Computed values

Formula, Symmetry, System, Functional, Remark, Maximum zone-center phonon frequency (no LO-TO splitting) [cm⁻¹]
LaBiO3, R-3, at 2 GPa, PBEsol, without LO-TO splitting, 543
Ge3S2Se3Te, P3m1, -, r²SCAN+rVV10, without LO-TO splitting, 364
ordered ZrSSe₀.₅Te₀.₅, "P3m1, No. 156", "(0001) biaxial strain, ε = +1%", r²SCAN+D3(BJ), without LO-TO splitting, 313
Ag2SbAlSe4, I-4, -, HSE06, without LO-TO splitting, 331
Sr₂CuZn, "R3m, No. 160", under uniaxial strain of +3.6% in the [112̄0] direction, AM05, doubtful; without LO-TO splitting, 201
Sc₅GaN₆, "Pmmm, No. 47", -, PET-OMAD-S (machine-learned potential), without LO-TO splitting, 667
BaSrMgMoO₆, "F4̄3m, No. 216", P = 5 GPa, r2SCAN, without LO-TO splitting, 837
Na₂CdSiS₂Se₂, "Fmm2, No. 42", -, PBEsol, without LO-TO splitting, 488